- AlN, defect pair of an aluminum vacancy and hydrogen at an interstitial site, charge +1, spin 3/2, about Cs symmetry, nucleus: Al with 4 N at 1.87 to 1.88 Å, 1.88 Å from the atom with the most spin, mean of 2 alike, the higher in isotropic coupling's size of 2 such: HSE06 (remark: a state with opposed spins is lower; the ground state is unsure) net spin on the atom (in its Voronoi cell) 0.001 electrons, net s spin on the atom (in its PAW sphere) -0.003 electrons, net p spin on the atom (in its PAW sphere) -0.005 electrons, net d spin on the atom (in its PAW sphere) 0.005 electrons
- Si, defect pair of tin at a substitutional site and iron at an interstitial site, charge +1, spin 3/2, about C2v symmetry, nucleus: Si with 4 Si at 2.35 to 2.36 Å, 4.77 Å from the atom with the most spin, mean of 2 alike: PBEsol on HSE06 geometries net spin on the atom (in its Voronoi cell) 0.005 electrons
- beta-Si3N4 (P63/m), vacancy of N next to interstitial H, charge -1, spin 1/2, on the N site with 3 Si at a mean 1.74 Å, about C1 symmetry, nucleus: Si with 4 N at 1.71 to 1.74 Å, 5.48 Å from the atom with the most spin: HSE06 (remark: this charge is never the stable one) net spin on the atom (in its Voronoi cell) 0.011 electrons, net s spin on the atom (in its PAW sphere) 0.004 electrons, net p spin on the atom (in its PAW sphere) 0.005 electrons, net d spin on the atom (in its PAW sphere) 0.001 electrons
- 4H-SiC, defect pair of a silicon vacancy and hydrogen at an interstitial site, 4H polytype, charge -2, spin 1/2, on the quasi-cubic site of Si, about C1 symmetry, nucleus: C with 3 Si at 1.78 to 1.79 Å, 3.39 Å from the atom with the most spin: r2SCAN on HSE06 geometries net spin on the atom (in its Voronoi cell) 0.072 electrons
- baddeleyite-type HfO2, defect pair of an oxygen vacancy and an oxygen vacancy, charge +1, spin 1/2, on the O site with 4 Hf at a mean 2.20 Å and the O site with 3 Hf at a mean 2.08 Å, about C1 symmetry, nucleus: Hf with 6 O at 2.03 to 2.22 Å, with the most spin: HSE06 net spin on the atom (in its Voronoi cell) 0.227 electrons, net s spin on the atom (in its PAW sphere) 0.004 electrons, net p spin on the atom (in its PAW sphere) 0.007 electrons, net d spin on the atom (in its PAW sphere) 0.090 electrons
- α-quartz SiO2 (P3221), vacancy of Si next to interstitial H, charge +1, spin 1, about C1 symmetry, nucleus: Si with 4 O at 1.58 to 1.69 Å, 3.9 Å from the atom with the most spin: PBEsol on HSE06 geometries net spin on the atom (in its Voronoi cell) 0.001 electrons
- zinc-blende Si0.5Ge0.5, defect pair of a silicon vacancy and hydrogen at an interstitial site, an ordered alloy, charge -2, spin 1/2, about Cs symmetry, nucleus: Si with 4 Ge at 2.40 Å, 6.19 Å from the atom with the most spin, mean of 2 alike: DD-PBE0 on HSE06 geometries net spin on the atom (in its Voronoi cell) 0.009 electrons
- zircon-type HfSiO4, hydrogen at an interstitial site, charge 0, spin 1/2, about C2 symmetry, nucleus: Hf with 8 O at 2.11 to 2.26 Å, 4.14 Å from the atom with the most spin, mean of 2 alike: r2SCAN on HSE06 geometries (remark: this charge is never the stable one) net spin on the atom (in its Voronoi cell) 0.008 electrons
- rutile SnO2 (P42/mnm), vacancy of O next to a vacancy of Sn, charge -1, spin 1/2, about C1 symmetry, nucleus: Sn with 6 O at 1.97 to 2.10 Å, 5.04 Å from the atom with the most spin: HSE06 net spin on the atom (in its Voronoi cell) 0.000 electrons
- ZnO, zinc-site gold, charge 0, spin 1/2, about Cs symmetry, nucleus: Au with 3 O at 2.04 to 2.25 Å, part of the defect and with the most spin: DD-PBE0 on HSE06 geometries net spin on the atom (in its Voronoi cell) 0.475 electrons
- diamond-cubic Ge (Fd-3m), vacancy of Ge next to a vacancy of Ge, at the measured lattice, charge -1, spin 1/2, about Cs symmetry, nucleus: Ge with 4 Ge at 2.45 to 2.50 Å, 2.5 Å from the atom with the most spin, mean of 2 alike, the lower in isotropic coupling's size of 2 such: HSE06 (remark: this charge is never the stable one; may be spin-contaminated) net spin on the atom (in its Voronoi cell) 0.048 electrons, net s spin on the atom (in its PAW sphere) 0.003 electrons, net p spin on the atom (in its PAW sphere) 0.022 electrons, net d spin on the atom (in its PAW sphere) 0.001 electrons
- Si2N2O (Cmc21), vacancy of Si, charge -1, spin 1/2, about C1 symmetry, nucleus: Si with 1 O at 1.63 Å and 3 N at 1.71 to 1.74 Å, 1.71 Å from the atom with the most spin, the higher in isotropic coupling's size of 2 such: HSE06 (remark: this charge is never the stable one) net spin on the atom (in its Voronoi cell) 0.004 electrons, net s spin on the atom (in its PAW sphere) -0.004 electrons, net p spin on the atom (in its PAW sphere) -0.007 electrons, net d spin on the atom (in its PAW sphere) 0.007 electrons